Computed values

SiO2 (P42/mnm), rutile-type structure, in tension along [001], other stresses relaxed / r2SCAN meta-GGA (remark: past the first instability in r2SCAN) / shortest interatomic distance d(Si–O) at the highest stress for pairs that were neighbours before straining: 1.67 Å / longest Si-O distance at maximum stress among pairs that are neighbours in the undeformed lattice: 2.02 Å